monoclinic Na₂ThAg₂Se₄ [#12] by DFT-PBEsol (remark: without LO-TO splitting) => ω_max(Γ) 182 cm⁻¹
trigonal Ti₂Ni₃Si₄ [#164] by PET-OMat-S (machine-learned potential) (remark: without LO-TO splitting) => ω_max(Γ) 348 cm⁻¹
Ru3CoNi2 [Cm] by DFT-PBEsol (remark: without LO-TO splitting) => ω_max(Γ) 276 cm⁻¹
tetragonal Ta₂Nb₂Ru [#139] by DFT-PBEsol (remark: without LO-TO splitting) => ω_max(Γ) 255 cm⁻¹
rhombohedral BaZn₂Al [#166] by DFT-PBEsol (remark: without LO-TO splitting) => ω_max(Γ) 286 cm⁻¹
tetragonal Co₂PtNi [#139] by PET-OMat-S (machine-learned potential) (remark: without LO-TO splitting) => ω_max(Γ) 241 cm⁻¹
NaTaOCl4 [C2/m] by rev-vdW-DF2 (remark: without LO-TO splitting) => ω_max(Γ) 480 cm⁻¹
tetragonal SrLa₂Sn₂ [#127] by AM05 (remark: without LO-TO splitting) => ω_max(Γ) 150 cm⁻¹
tetragonal La₄CoTe₂ [#139] by DFT-PBEsol (remark: without LO-TO splitting) => ω_max(Γ) 160 cm⁻¹
Pt2Au2Cu3 [P-1] by MACE-MPA-0 (machine-learned potential) (remark: without LO-TO splitting) => ω_max(Γ) 203 cm⁻¹
trigonal WTiSiC₃ [#156] by DFT-PBEsol (remark: without LO-TO splitting) => ω_max(Γ) 782 cm⁻¹
Zr2ZnN [R-3m] by PET-OMat-S (machine-learned potential) (remark: without LO-TO splitting) => ω_max(Γ) 506 cm⁻¹
HgZn2S3 [P3m1] by Stillinger-Weber (force field) (remark: without LO-TO splitting) => ω_max(Γ) 456 cm⁻¹
trigonal HgGeS [#156] by DFT-PBEsol (remark: without LO-TO splitting) => ω_max(Γ) 374 cm⁻¹
tetragonal CrMn₂Si [#123] by DFT-r2SCAN (remark: without LO-TO splitting) => ω_max(Γ) 413 cm⁻¹
orthorhombic Hf₃Ti₂In [#65] by PET-OMAD-S (machine-learned potential) (remark: without LO-TO splitting) => ω_max(Γ) 202 cm⁻¹
monoclinic ScPdAu₄ [#12] by PET-OMAD-S (machine-learned potential) (remark: without LO-TO splitting) => ω_max(Γ) 218 cm⁻¹
CrCo5Ga4 [P4/mmm] by PET-OMat-S (machine-learned potential) (remark: without LO-TO splitting) => ω_max(Γ) 256 cm⁻¹
CrRh5 [P-62m] by DFT-PBEsol (remark: without LO-TO splitting) => ω_max(Γ) 262 cm⁻¹
tetragonal PdZrSb₂ [#129] by PET-OMAD-S (machine-learned potential) (remark: without LO-TO splitting) => ω_max(Γ) 184 cm⁻¹
tetragonal CrCu₈ [#139] by DFT-PBEsol (remark: without LO-TO splitting) => ω_max(Γ) 257 cm⁻¹
tetragonal Hf₅Fe₄Cu [#123] by DFT-PBEsol (remark: without LO-TO splitting) => ω_max(Γ) 242 cm⁻¹
NiAg2Al4 [I4mm] by PET-OMat-S (machine-learned potential) (remark: without LO-TO splitting) => ω_max(Γ) 299 cm⁻¹
monoclinic ThSe₂Cl₂ [#12] by PET-MAD-S 1.6+D3(BJ) (machine-learned potential) (remark: without LO-TO splitting) => ω_max(Γ) 290 cm⁻¹
ScIn3GaN5 [R3m] by PET-OMat-S (machine-learned potential) (remark: without LO-TO splitting) => ω_max(Γ) 637 cm⁻¹
monoclinic AuCuF₆ [#14] by SevenNet-0 (machine-learned potential) (remark: without LO-TO splitting) => ω_max(Γ) 441 cm⁻¹
lacunar spinel V4GeSe8 [F-43m] by PET-OMat-S (machine-learned potential) (remark: without LO-TO splitting) => ω_max(Γ) 322 cm⁻¹
rhombohedral Ta₆NbCo₆ [#166] by DFT-r2SCAN (remark: without LO-TO splitting) => ω_max(Γ) 320 cm⁻¹
orthorhombic RbAu₂PSe₄ [#23] by PET-OMAD-S (machine-learned potential) (remark: without LO-TO splitting) => ω_max(Γ) 405 cm⁻¹
rhombohedral Zr₆AlO [#148] by SevenNet-0 (machine-learned potential) (remark: without LO-TO splitting) => ω_max(Γ) 351 cm⁻¹
trigonal Rh₂In₃ [#164] by PET-OMAD-S (machine-learned potential) (remark: without LO-TO splitting) => ω_max(Γ) 203 cm⁻¹
PdPt2Sb2 [R-3m] by MACE-MPA-0 (machine-learned potential) (remark: without LO-TO splitting) => ω_max(Γ) 166 cm⁻¹